{"formula": "Ir (single atom) / free-standing pristine 1L 1H-WS2", "case": "landing site, 81 atoms in the sheet supercell", "xc": "HSE06+rVV10 on r2SCAN+rVV10 geometries", "HOMO energy relative to the vacuum level on the atom's side [eV]": -5.56, "lowest unoccupied molecular orbital (LUMO) energy with respect to the vacuum on the atom's side of the sheet [eV]": -4.56}
{"formula": "N-decorated Σ11 (113)[1-10] STGB of FCC Rh", "case": "interstitial solute, N/A = 8.35 nm⁻²", "xc": "LAK + Landauer transport", "remark": "the same calculation in r2SCAN missed its lab check on pure metals' clean boundaries; may not be converged", "excess specific resistance relative to the clean boundary [fΩ m²]": 0.328, "area-specific resistance [fΩ m²]": 0.514, "average probability of electron reflection [%]": 55.0, "Landauer–Büttiker conductance per unit area [×10¹⁵ S/m²]": 1.071}
{"formula": "Ta substituting for Hf in free-standing monolayer 1T-HfSe2", "xc": "rev-vdW-DF2", "remark": "such values missed their lab check", "(+/0) thermodynamic transition level above the valence band edge [eV]": 0.28, "(+/0) thermodynamic transition level below the conduction band edge [eV]": 0.29, "(+1/0) charge transition level relative to the vacuum level [eV]": -5.42, "(0/−) thermodynamic transition level above the valence band edge [eV]": 0.62, "(0/−) thermodynamic transition level below the conduction band edge [eV]": -0.05, "(0/-1) charge transition level relative to the vacuum level [eV]": -5.07}
{"formula": "GaN", "case": "Ga-site As, N↑ − N↓ equivalent to 0 μB at q = +2 and 1 μB at q = +1", "xc": "r2SCAN + one-dimensional multiphonon theory with HSE06 coupling", "remark": "one charge is never the lowest (negative U); other routes probably dominate; such values missed their lab check badly, and real capture can be far faster", "direct multiphonon-emission cross section for valence-band hole capture at room temperature, q = +1 [cm²]": 7.6e-23}
{"formula": "gaseous Ir(acac)(C4H6)⁻", "case": "doublet, anion of: (acetylacetonato)(butadiene)iridium", "xc": "ωB97X-D3(BJ)", "zero-point energy [eV]": 5.420}
{"formula": "chlorine at the coincidence-lattice interface of rhodium (111) with the (0001) face of β-phase Si3N4", "case": "solute coverage 1 atom per 1.56 nm², 25:3 coincidence cell, 30° rotation, Si3N4 strained 2% and 2%", "xc": "RPBE", "remark": "the same calculation in r2SCAN missed its lab check; an idealized interface, with no sites tried inside the Si3N4", "change in Griffith work of interfacial separation per solute atom (Rice-Wang, negative if embrittling), solute on the rhodium fracture surface [eV]": -2.64}
{"formula": "unimolecular decomposition of TaO(OH)(g) to Ta(OH)(g) and O(g)", "xc": "CCSD(T)//ωB97X-D3(BJ)", "remark": "not checked against measurements; spin-contaminated", "bond dissociation energy at 0 K [eV]": 8.17}
{"formula": "CH4/fluorinated rutile-TiO2(110) (F_t 5.2 nm⁻², F_br 5.2 nm⁻²)", "case": "intact molecule, surface coverage 0.87 nm^-2", "xc": "r2SCAN+rVV10", "remark": "not checked against measurements; depends on the slab's thickness; the surface is metastable, as it has a lower form", "adsorption energy (negative if bound) [eV]": -0.13}
{"formula": "(111)-oriented bixbyite In2O3 with a bare surface", "case": "surface In atom (bonded to 5 O, and to N of the adsorbate; 0.7 Å below the adsorbate-free surface's top heavy atom; one of 2 alike) beside the adsorbed product of the step SiMe3(NMe2) → SiMe3* + NMe2*, surface concentration Γ = 0.56 nm⁻²", "xc": "r2SCAN ΔSCF on r2SCAN+rVV10 geometries", "remark": "its lab check passed, but had no case like this; its calibration, in a metal, may not carry over; the product may have lower forms", "indium 3d5/2 ionisation energy referred to the adsorbate-free surface's vacuum level after calibration against a single measured line [eV]": 449.08}
{"formula": "uncovered (0001) face of ruthenium", "case": "surface Ru atom (bonded to 9 Ru, and to Cl and Mo of the adsorbate; 0.1 Å above the adsorbate-free surface's top heavy atom; one of 2 alike) beside intact adsorbed MoCl5, surface concentration Γ = 0.99 nm⁻²", "xc": "PBEsol ΔSCF on r2SCAN+rVV10 geometries", "remark": "its lab check passed, but had no case like this", "Fermi-referenced Ru 3d5/2 XPS binding energy calibrated to a single measured peak [eV]": 279.82, "Ru 3d5/2 BE shift from the substrate signal [eV]": -0.17}
{"formula": "free-standing fluorite-type CeO2 (Fm-3m) nanosheet with (100) faces and 6 cation layers", "case": "before adsorption", "xc": "r2SCAN+rVV10", "remark": "not checked against measurements", "mean QTAIM charge of the cations in cation plane 1 from the surface (top and bottom averaged) [e]": 2.32, "mean QTAIM charge of the cations in cation plane 2 from the surface (top and bottom averaged) [e]": 2.38, "mean QTAIM charge of the cations in cation plane 3 from the surface (top and bottom averaged) [e]": 2.38}
{"formula": "α-cristobalite SiO2(101) with 4.9 NH2 per nm²", "case": "band of the bend of NH bonded to Hf and Si (one mode per cell) at the reacting site after the step N-H* + HfCl4 → N-HfCl3* + HCl, 1.6 nm² cell", "xc": "r2SCAN+rVV10", "remark": "not checked against measurements; one of several forms of this termination; the product may have lower forms", "IR band intensity per simulation cell (electric field along the surface normal) [km/mol]": 96}
{"formula": "amorphous oxide with a metal composition of In:Ga:Zn = 4:2:3", "case": "O atom (neighbours Ga at 1.96 Å (which has 5 O), Ga at 2.10 Å (5 O), In at 2.22 Å (6 O)), pristine, quenched model 1, 1 eV broadening, energies calibrated against the measured ZnO peak", "xc": "r2SCAN with half a core hole", "remark": "not checked against measurements; a learned potential made the glass", "cross section at the 1st of 3 maxima in the O K-edge NEXAFS spectrum [Mb]": 1.24, "O K-edge absorption cross section at the 2nd of 3 peaks [Mb]": 1.02, "O K-edge XAS peak height (absolute cross section, 3rd of 3 peaks) [Mb]": 0.79}
{"formula": "a-InZnO (In:Zn = 1:5)", "case": "O atom (of a hydroxyl; neighbours Zn at 1.98 Å (which has 3 O), Zn at 2.06 Å (5 O), In at 2.27 Å (7 O); H at 0.972 Å; 0.97 Å from the defect) at interstitial H (charge -1; as a hydroxyl; nearest metals Zn at 2.4 Å, Zn at 2.5 Å, Zn at 2.5 Å, Zn at 2.5 Å and Zn at 2.6 Å)", "xc": "LAK on r2SCAN geometries", "remark": "such values missed their lab check; a learned potential made the glass; it may ionize in a larger cell; metals trap two of the electrons, and in HSE06 such forms are almost never as stable as charge +1", "¹⁷O NMR quadrupolar coupling parameter C_Q [MHz]": -7.00, "η_Q": 0.24}
{"formula": "hydroxylated monoclinic ZrO2 (-111) surface with a bridging OH density of 4.5 nm⁻²", "case": "tricarbonyl(trimethylenemethane)ruthenium adsorbed on a full inhibitor layer of acetylacetone (enol) (bound by Hacac + OH* → C5H7O2* + H2O; 3.0 per nm²), 1.33 nm² surface unit cell", "xc": "transition-state theory on optB88-vdW//r2SCAN+rVV10", "remark": "not checked against measurements; with estimated vibrations", "log10 of the rate coefficient for molecular desorption in s⁻¹ at 150 °C": 11.4, "log10 of the rate coefficient for molecular desorption in s⁻¹ at 250 °C": 12.6}
{"formula": "cleavage of the Si–N bond of Si(OH)2-NH in cyclic Si(OH)2NH(SiH2NH)3, a cluster model for silicon nitride, by aqueous OH⁻", "case": "extra explicit waters: 3, etchant: 1 M, mechanism: associative", "xc": "B3LYP-D4/C-PCM", "remark": "this method missed its lab check; ωB97M-V's Si-N barriers are far below those from measured etch rates", "Gibbs free energy increase at 25 °C between the two points that define the ωB97M-V barrier [kJ mol⁻¹]": 84.2}